Task: estimate the PW6B95-D3(BJ)//ωB97X-D3(BJ) result for gaseous WH2(PH2)Cp.
Answer: singlet–triplet energy difference (triplet minus singlet) 31.6 kJ mol⁻¹

Q: What does PBE0-D3(BJ)//ωB97X-D3(BJ) give for gaseous Ni(SiHCl2)(acac) (acac: acetylacetonate) (remark: a ground state's spin is unsure)?
A: The singlet–triplet energy difference (triplet minus singlet) is -5.0 kJ mol⁻¹.

Q: What does ωB97M-V//ωB97X-D3(BJ) give for gaseous Mo(N(CH3)2)3(CH3) (remark: a ground state's spin is unsure)?
A: The singlet–triplet energy difference (triplet minus singlet) is 3.3 kJ mol⁻¹.